According to r2SCAN, the (010) surface of Cs2Li3Br5 (C2/m) (6.5 Å film) has an E$_{vac}$ − E$_{VBM}$ of 5.88 eV.
According to TPSS, Ir substituting for Si in reidite (ZrSiO4) (I41/a) (25% Ir) has a total magnetization of the cell of 1 Bohr magnetons and a largest atomic spin magnetic moment of 0.620 Bohr magnetons.
According to HSE06, NiAu4Cu5 (P4/mmm) (remark: doubtful: it includes the strain energy of another functional's geometry) has a formation energy per atom of -0.02 eV/atom.
At the MACE-MPA-0 (machine-learned potential) level, InGa$_{3}$Al$_{2}$AsSb$_{5}$ (P1) shows an isotropic aggregate V$_{P}$ of 4.053 km/s, a transverse acoustic velocity v$_{T}$ in polycrystalline form of 2.210 km/s and a Debye temperature from elastic wave velocities of 237.2 K.